Calculated properties

BiPS4 in I-4; PBEsol; K0 40 GPa
Cd2Hg5Se7 in R3m, #160; PET-MAD-S 1.6 (machine-learned potential); K0 47 GPa
Ba2InNbO6 in P4/mmm; PET-OMat-S (machine-learned potential); K0 130 GPa
Ag3Sn in Pm-3m, #221; PBEsol; K0 101 GPa
HfNb7N8 in Pmmm, #47; PET-OMAD-S (machine-learned potential); K0 311 GPa
Cd2SSe in P4/mmm, #123; rVV10; K0 67 GPa
brucite-type H2FeO2; rVV10; K0 56 GPa
Fe2Au3Ni3 in Pmmm; EAM (force field); K0 136 GPa
TaRu3 in Pm-3m, #221; PET-OMAD-S (machine-learned potential); K0 290 GPa
β-tin(II) telluride; RPBE; K0 36 GPa [observed: bulk modulus = 45.7 GPa (cubic, single crystal, 80 K, from single-crystal elastic constants)]
Cd3HgS3Se in P3m1; PBE; K0 50 GPa
InGa4As5 in R3m, #160; PET-OMat-S (machine-learned potential); K0 56 GPa
RbAlO2 (rubidium aluminate) in Fd-3m, #227; LDA; K0 104 GPa
RbLaAu4O8 in I-4, #82; MACE-MPA-0 (machine-learned potential); K0 88 GPa
YCd4SbO4 in P4/mmm, #123; r2SCAN; K0 88 GPa
AgSe3 in Im-3m; PET-OMat-S (machine-learned potential); K0 72 GPa